First-principles data

DFT-PBEsol gives HfMoN2 (hafnium molybdenum nitride) in P-6m2, no. 187 (at 3 GPa) (remark: without LO-TO splitting) a highest zone-center phonon of 563 cm-1. PET-OMAD-S (machine-learned potential) predicts that ordered Cu2Sb0.5As0.5 in P4mm, no. 99 (+2% uniaxial strain along [100]) has an energy relative to the unstrained cell of 1.818 meV/atom and a uniaxial stress, positive in tension of 2.007 GPa. DFT-PBE predicts that alpha-CdSO4 (-3% uniaxial strain along [001]) has a longest distance from O to its first shell of neighbours of 1.502 Å and a mean transverse strain of 0.642 %. DFT (r2SCAN) gives HfTiV2O8 (hafnium titanium vanadium oxide) in Cm, no. 8 (remark: doubtful) an electron effective mass of 3.46 m_e. GFN1-xTB (tight binding) predicts that MoNbSe3S in P3m1, no. 156 (-3% biaxial strain in the (0001) plane) (remark: doubtful: it relaxed to a cell whose proportions differ from the given one's by over 8%) has a density of states at the Fermi level of 0.866 states/eV per atom, an energy relative to the unstrained cell of 14.84 meV/atom and a mean in-plane stress, positive in tension of -4.611 GPa. hybrid DFT (HSE06) gives ordered In0.4Ga0.6Sb in C2, no. 5 a calculated band gap of 0.2 eV. When In0.4Ga0.6Sb (alloy, F-43m) is measured, the band gap is 0.4 eV (polycrystal, 300 K, electrical and optical). PET-OMAD-S (machine-learned potential) predicts that PbCdTe2 in P3m1 has a formation energy of -0.2 eV/atom. DFT (LDA) predicts that an isolated sheet of TiSSe has a mean distance to the nearest neighbour of 2.422 Å, a height between the outermost atoms of 2.963 Å, a lattice constant a of 3.375 Å and a mean distance from the Ti site to its 6 nearest neighbours of 2.450 Å. DFT (r2SCAN) predicts that RbLuTi2O6 (rubidium lutetium titanium oxide) in Amm2, no. 38 has an electron effective mass of 2.12 m_e. HSEsol gives an isolated sheet of Bi5SbTe9 an ionization potential of 5.6 eV. DFT-PBE predicts that an isolated sheet of ordered SnSe0.5S1.5 (+1.5% biaxial strain in its plane) has an ionization potential of 6.6 eV. DFT (r2SCAN) predicts that CsCl-type GaCo has a mean Fermi velocity of 2.648 10⁵ m/s.